Simulation summary

According to r2SCAN, CaLa2Cu3 in P4/mmm has a Drude plasma frequency of 4.48 eV, a root-mean-square Fermi velocity of 4.93 ×10⁵ m/s, an electrical resistivity times electron MFP of 12.5 ×10⁻¹⁶ Ω m², an ω_p,min of 3.58 eV, a maximum plasma frequency of 4.87 eV and a ρ × λ (best axis) of 10.9 ×10⁻¹⁶ Ω m².
According to r2SCAN, Ga4Ge3PtSr2 in No. 115 has a Drude plasma frequency of 3.98 eV, a root-mean-square Fermi velocity of 6.58 ×10⁵ m/s, an electrical resistivity times electron MFP of 23.3 ×10⁻¹⁶ Ω m², an ω_p,min of 1.50 eV, a maximum plasma frequency of 4.76 eV and a ρ × λ (best axis) of 16.9 ×10⁻¹⁶ Ω m².
At the r2SCAN level, KLi4Ag3Cl12 in Im-3 shows a Drude plasma frequency of 0.29 eV, a root-mean-square Fermi velocity of 0.25 ×10⁵ m/s, an electrical resistivity times electron MFP of 155 ×10⁻¹⁶ Ω m² and a degree of transport spin polarisation of 100 %.
According to r2SCAN, Al3Ba2MgSn4 in No. 115 has a Drude plasma frequency of 4.70 eV, a root-mean-square Fermi velocity of 9.40 ×10⁵ m/s, an electrical resistivity times electron MFP of 23.1 ×10⁻¹⁶ Ω m², an ω_p,min of 0.92 eV, a maximum plasma frequency of 5.72 eV and a ρ × λ (best axis) of 15.9 ×10⁻¹⁶ Ω m².